Computed values

reaction of adsorbed hfac with adsorbed N2H4 to give adsorbed Hhfac and adsorbed NH2NH on Cu(111), Hhfac: hexafluoroacetylacetone (enol), hfac: hexafluoroacetylacetonate
functional: harmonic transition-state theory on RPBE//rev-vdW-DF2
log₁₀(k_−1/s⁻¹), reverse step, per site with θ = 1 for each reacting adsorbate, T = 300 °C: 10.4

reaction P2* → 2 P* on Ni-terminated δ-Ni2Si(100) (axes b < a < c)
functional: harmonic transition-state theory on RPBE//rev-vdW-DF2
remark: the surface itself rearranges; the saddle has no imaginary mode on a rigid slab; the barrier may be too low, as DFT didn't follow the whole path
log₁₀(k_−1/s⁻¹), reverse step, per site with θ = 1 for each reacting adsorbate, T = 300 °C: 4.3

CCHCHCHC* dissociation into CHCHCHC* and C* on Rh(111) with 4.0 preadsorbed N atoms per nm², 1.01 nm² cell
functional: harmonic transition-state theory on optB88-vdW//rev-vdW-DF2
remark: the same calculation in rev-vdW-DF2 missed its lab check on clean surfaces' barriers; the layer rearranges into a higher form than its reference, and a lower one may exist
log₁₀(k_−1/s⁻¹), reverse step, per site with θ = 1 for each reacting adsorbate, T = 300 °C: 6.8

reaction Sc(CH3CH(CH2)CH3)Cp2* → Sc(CH3C(CH2)CH3)Cp2* + H* on Al/Sc-terminated Al3Sc(111)
functional: harmonic transition-state theory on RPBE//rev-vdW-DF2
log₁₀(k_−1/s⁻¹), reverse step, per site with θ = 1 for each reacting adsorbate, T = 300 °C: 7.6

CHC* dissociation into CH* and C* on Mo(110) with 6.2 preadsorbed O atoms per nm², 1.12 nm² cell
functional: harmonic transition-state theory on rev-vdW-DF2
remark: this method missed its lab check on clean surfaces' barriers; the layer rearranges into a higher form than its reference, and a lower one may exist
log₁₀(k_−1/s⁻¹), reverse step, per site with θ = 1 for each reacting adsorbate, T = 300 °C: -1.7

reaction Ru(dmbd)(CO)3* + O* → Ru(CO)3* + CH3C(CH2)C(CH2)(CH3)O* on Ru(10-11), dmbd: 2,3-dimethylbutadiene
functional: harmonic transition-state theory on rev-vdW-DF2
remark: this method missed its lab check on barriers; a ligand is bound by another atom than usual; a much lower path may exist
log₁₀(k_−1/s⁻¹), reverse step, per site with θ = 1 for each reacting adsorbate, T = 300 °C: 1.2

SiH2OCH3* dissociation to CH3O* + SiH2* on NbSi2(10-12)-Si
functional: harmonic transition-state theory on rev-vdW-DF2
remark: this method missed its lab check on barriers
log₁₀(k_−1/s⁻¹), reverse step, per site with θ = 1 for each reacting adsorbate, T = 300 °C: 8.7

dissociation of SiH2Cl2* into SiH2Cl* and Cl* on the Si-terminated C54 TiSi2(111) surface precovered with 8.8 Br atoms/nm², 1.36 nm² cell
functional: harmonic transition-state theory on RPBE//rev-vdW-DF2
remark: the surface itself rearranges; an adsorbed state may be short-lived; the layer has a lower arrangement that the search missed; counts from the reactant's rearranged layer; the top may be too high, as its layer is in a higher form than the reactant's; the search may have missed a lower arrangement of the layer; may include a further rebuilding of the surface; the layer is metastable; only an estimate, as no saddle converged
log₁₀(k_−1/s⁻¹), reverse step, per site with θ = 1 for each reacting adsorbate, T = 300 °C: -9.2

Mo(NH2)Br3* → Mo(HBr)(NH)Br2* on the Mo/N-terminated β-Mo2N(001) surface
functional: harmonic transition-state theory on r2SCAN+rVV10//rev-vdW-DF2
remark: the same calculation in rev-vdW-DF2 missed its lab check on barriers
log10 kb(300 °C) in s⁻¹, backward reaction: 7.3

the reaction AlH(CH3)2Cl* + Ti(CH3)Cl2* → Al(CH3)2Cl* + TiH(CH3)Cl2* on Al-terminated Al3Ti(110)
functional: harmonic transition-state theory on RPBE//rev-vdW-DF2
remark: an adsorbate has partly split; the program warned about an electronic state; only an estimate, as no saddle converged
log₁₀(k_−1/s⁻¹), reverse step, per site with θ = 1 for each reacting adsorbate, T = 300 °C: -1.1

reaction SiBr* → Br* + Si* on Si-terminated hexagonal MoSi2(10-11)
functional: harmonic transition-state theory on r2SCAN+rVV10//rev-vdW-DF2
remark: the same calculation in rev-vdW-DF2 missed its lab check on barriers; the surface itself rearranges
log₁₀(k_−1/s⁻¹), reverse step, per site with θ = 1 for each reacting adsorbate, T = 300 °C: 3.6

AlF2I* → AlF2* + I* on Al/Ir-terminated IrAl(110)
functional: harmonic transition-state theory on RPBE//rev-vdW-DF2
remark: DFT didn't follow the whole path
log₁₀(k_−1/s⁻¹), reverse step, per site with θ = 1 for each reacting adsorbate, T = 300 °C: 8.7
log10 of the reaction probability per incident gas molecule at 300 °C: 0.0

the reaction CHNH* → CH* + NH* on Si-terminated PtSi(011) (axes b < a < c)
functional: harmonic transition-state theory on RPBE//rev-vdW-DF2
remark: the surface itself rearranges
log₁₀(k_−1/s⁻¹), reverse step, per site with θ = 1 for each reacting adsorbate, T = 300 °C: 1.6

reaction NH3* + I* → NH2* + HI* on Al-terminated θ-CuAl2(001)
functional: harmonic transition-state theory on r2SCAN+rVV10//rev-vdW-DF2
remark: the same calculation in rev-vdW-DF2 missed its lab check on barriers; the barrier may be too low, as DFT didn't follow the whole path
log₁₀(k_−1/s⁻¹), reverse step, per site with θ = 1 for each reacting adsorbate, T = 300 °C: 5.9

the reaction CHCHCHCHCH* → CHCHCHCCH* + H* on Ni/Si-terminated NiSi(010) (axes b < a < c)
functional: harmonic transition-state theory on rev-vdW-DF2
remark: this method missed its lab check on barriers
log₁₀(k_−1/s⁻¹), reverse step, per site with θ = 1 for each reacting adsorbate, T = 300 °C: 3.6

the reaction cyclo[CH2CH2CH2CH2CH2CH2]* → cyclo[CH2CH2CH2CH2CH2CH]* + H* on Ru/Si-terminated CsCl-type RuSi(110)
functional: harmonic transition-state theory on RPBE//rev-vdW-DF2
log₁₀(k_−1/s⁻¹), reverse step, per site with θ = 1 for each reacting adsorbate, T = 300 °C: 9.5
log10 of the reaction probability per incident gas molecule at 300 °C: -17.2

dissociation of adsorbed C2 into 2 C adatoms on Si-terminated TaSi2(10-12)
functional: harmonic transition-state theory on r2SCAN+rVV10//rev-vdW-DF2
remark: the same calculation in rev-vdW-DF2 missed its lab check on barriers; the surface itself rearranges; the saddle has no imaginary mode on a rigid slab
log₁₀(k_−1/s⁻¹), reverse step, per site with θ = 1 for each reacting adsorbate, T = 300 °C: 5.8

the reaction NH* + O* → OH* + N* on Si-terminated CoSi2(111) precovered with 16.1 Si per nm², 1.12 nm² cell
functional: harmonic transition-state theory on r2SCAN+rVV10//rev-vdW-DF2
remark: the same calculation in rev-vdW-DF2 missed its lab check on clean surfaces' barriers; the surface itself rearranges
log₁₀(k_−1/s⁻¹), reverse step, per site with θ = 1 for each reacting adsorbate, T = 300 °C: 6.0

loss of one F atom from adsorbed ZnF2 to the W(110) surface, leaving ZnF* and F*
functional: harmonic transition-state theory on rev-vdW-DF2
remark: this method missed its lab check on barriers; no saddle, as the path falls straight to the products
log₁₀(k_−1/s⁻¹), reverse step, per site with θ = 1 for each reacting adsorbate, T = 300 °C: 10.1
log10 of the reaction probability per incident gas molecule at 300 °C: 0.0

elementary step star-C4(ads) → CCC(ads) + C(ads) on Ir(211), star-C4: three bare carbon atoms around a fourth
functional: harmonic transition-state theory on rev-vdW-DF2
remark: this method missed its lab check on barriers
log₁₀(k_−1/s⁻¹), reverse step, per site with θ = 1 for each reacting adsorbate, T = 300 °C: -0.8

reaction CNH2* → NH2* + C* on Si-terminated HfSi(210) (axes b < c < a)
functional: harmonic transition-state theory on RPBE//rev-vdW-DF2
remark: the surface itself rearranges; a lower minimum than the products' lies just after the saddle
log₁₀(k_−1/s⁻¹), reverse step, per site with θ = 1 for each reacting adsorbate, T = 300 °C: 6.2

the reaction SiHN(CH3)2* → SiN(CH3)2* + H* on Si-terminated tetragonal WSi2(112)
functional: harmonic transition-state theory on rev-vdW-DF2
remark: this method missed its lab check on barriers; the barrier may be too low, as DFT didn't follow the whole path
log₁₀(k_−1/s⁻¹), reverse step, per site with θ = 1 for each reacting adsorbate, T = 300 °C: 5.5

CH3CH2CH3* -> CH3CH2CH2* + H* on RhSi(011) with the MnP structure, Si-terminated, in the b < a < c setting
functional: harmonic transition-state theory on RPBE//rev-vdW-DF2
log₁₀(k_−1/s⁻¹), reverse step, per site with θ = 1 for each reacting adsorbate, T = 300 °C: 0.7
log10 of the reaction probability per incident gas molecule at 300 °C: -16.2

surface reaction H2O(ads) + O(ads) → 2 OH(ads) on Co/Si-terminated CoSi(100)
functional: harmonic transition-state theory on RPBE//rev-vdW-DF2
log₁₀(k_−1/s⁻¹), reverse step, per site with θ = 1 for each reacting adsorbate, T = 300 °C: 7.1